Simulation summary

Crystal, Space group, Case, Method, Remark, Result, lab value
rhombohedral Cd3Be2S4Se, "R3m, #160", -, MACE-MPA-0 (machine-learned potential), -, volume 22 Å³/atom, -
monoclinic WNbAs2P2, "Cm, #8", -, LDA, doubtful: it includes the strain energy of another functional's geometry, formation energy -0.5 eV/atom, -
cubic BaSnO3, Pm-3m, -, PBEsol, -, formation energy -2.3 eV/atom, -
orthorhombic Mg2Cd2ZnS5, "Imm2, #44", -, r2SCAN, -, volume 23 Å³/atom, -
tetragonal VPd2Ag, "P4/mmm, #123", -, LAK, doubtful: it includes the strain energy of another functional's geometry, formation energy -0.1 eV/atom, -
hexagonal V4AlC2P, "P-6m2, #187", -, PBEsol, -, calculated band gap 0.0 eV, -
zinc-blende BeSe, -, biaxially strained by +1.2% in the (111) plane, r2SCAN, -, calculated band gap 3.1 eV, "unstrained BeSe (adamantine, F-43m): band gap = 4.3 eV (300 K)"
orthorhombic CaAl2S4, "Cccm, #66", -, r2SCAN, -, electron effective mass 0.79 m_e, -
tetragonal KNaCs2Se2, "P4mm, #99", -, TASK, -, onset of strong absorption (10 per μm) 4.775 eV; reflectance at 589 nm 7.567 %; refractive index at 589 nm 1.759; extinction coefficient at 589 nm 0.000; refractive index at 193 nm 1.943; extinction coefficient at 193 nm 0.715, -
monoclinic GdSiO, "C2/m, #12", uniaxial [11-20] strain of +2%, SCAN+rVV10, -, largest spin moment on one atom 6.831 μB, -
WMo2Al, P42/mmc, -, PET-OMAD-S (machine-learned potential), -, bulk modulus 235 GPa, -
monoclinic Y4S2TeSeH4, "C2/m, #12", in the unit cell of La4S2TeSeH4, PBEsol, without LO-TO splitting, highest zone-center phonon 924 cm-1, -